Computed values

At the r2SCAN meta-GGA level, a (001)-oriented monoclinic strontium monoaluminate surface (AlO termination above Al, from the bulk band edges) shows an E_vac − E_VBM of 7.19 eV.
According to r2SCAN with HSE06 band edges, nitrogen on the oxygen site (N_O) in bismuth tungsten oxide (No. 29) (on the 4a site, fractional coordinates 0.23, 0.27, 0.85) (remark: further charges may be stable) has a 300 K emission peak width (FWHM) for capture of a CBM electron by the 0 charge state of 0.62 eV.